Q: What does r2SCAN meta-GGA give for monoclinic La$_{8}$FeGa$_{2}$ (space group #12)?
A: The states at the Fermi level is 0.80 per eV per atom.

Task: estimate the r2SCAN meta-GGA result for tetragonal La$_{2}$PdCu$_{3}$Ge$_{4}$ (space group #115).
Answer: states at the Fermi level 0.37 per eV per atom

Q: What does r2SCAN meta-GGA give for monoclinic Fe$_{4}$CoIr (space group #12)?
A: The states at the Fermi level is 0.46 per eV per atom.

Q: What does r2SCAN meta-GGA give for trigonal Y$_{3}$Cu$_{2}$Zn (space group #164)?
A: The states at the Fermi level is 0.59 per eV per atom.

Q: What does r2SCAN meta-GGA give for orthorhombic AgAu$_{6}$Ga (space group #38)?
A: The states at the Fermi level is 0.26 per eV per atom.

Q: What does r2SCAN meta-GGA give for Ni2AuSe3 (space group P-3m1)?
A: The states at the Fermi level is 0.24 per eV per atom.

Q: What does r2SCAN+rVV10 give for SnBi3 (space group Pmm2)?
A: The states at the Fermi level is 0.41 per eV per atom.

Q: What does r2SCAN meta-GGA give for cubic Y$_{12}$MgCo$_{6}$ (space group #204)?
A: The states at the Fermi level is 1.02 per eV per atom.

Q: What does r2SCAN meta-GGA give for Y2Pd3GaSn4 (space group P-4m2)?
A: The states at the Fermi level is 0.23 per eV per atom.

Task: estimate the r2SCAN meta-GGA result for hexagonal Mg$_{7}$Bi (space group #187).
Answer: states at the Fermi level 0.38 per eV per atom

Task: estimate the r2SCAN meta-GGA result for monoclinic Mg$_{2}$Pd$_{2}$Zn$_{3}$ (space group #12).
Answer: states at the Fermi level 0.25 per eV per atom

Q: What does r2SCAN meta-GGA give for Ba3LaY2Cu6O14 (space group Fmm2)?
A: The states at the Fermi level is 0.061 per eV per atom.